| compound | case | method | remark | result |
|---|---|---|---|---|
| methyl-functionalized amorphous SiO2 (model of SiOCH) with 2.8 Si-CH3/nm² and 1.4 OH/nm² | reaction C-H* + RuO4 → C-(RuO4·H)* at a full inhibitor layer of (dimethylamino)trimethylsilane (bound by SiMe3(NMe2) + H* → SiC3H9* + C2H7N; 0.7 per nm²), 1.45 nm² cell | ωB97M-V//r2SCAN+rVV10 | not checked against measurements; one patch of a glass that a learned potential made; the slab may have a lower form | E(adsorbed products) − E(separated reactants) -2.13 eV |
| the reaction IrCp(CO)* → Ir(CO)* + (Cp)* on Ir(111) | - | RPBE//rev-vdW-DF2 | this method puts whole depositions too far uphill | reaction energy relative to isolated adsorbed species, without coadsorbate interactions 0.46 eV |
| reaction CH2C* → CH2* + C* on N-terminated ε-TaN(10-11) | - | r2SCAN+rVV10//rev-vdW-DF2 | not checked against measurements | reaction energy relative to isolated adsorbed species, without coadsorbate interactions 0.33 eV |
| reaction Rh(Cp)* + O* → Rh(cyclo[CCHCHCHCH])* + OH* on Rh(111) | - | RPBE//rev-vdW-DF2 | this method puts whole depositions too far uphill | reaction energy relative to isolated adsorbed species, without coadsorbate interactions 0.95 eV |